Computed values

When a copper atom occupying an aluminum lattice site (Cu_Al) in CuAu-I AlAs2Ga (ordered phase of the alloy) is calculated with HSE (remark: this charge state isn't settled), the nearest-neighbour Cu–As distance, charge state +1 is 2.35 Å, the off-centre displacement of the Cu atom at charge +1 is 0.05 Å, the nearest-neighbour Cu–As distance, charge state 0 is 2.37 Å, the off-centre displacement of the Cu atom at charge 0 is 0.05 Å, the nearest-neighbour Cu–As distance, charge state -1 is 2.38 Å and the off-centre displacement of the Cu atom at charge -1 is 0.03 Å.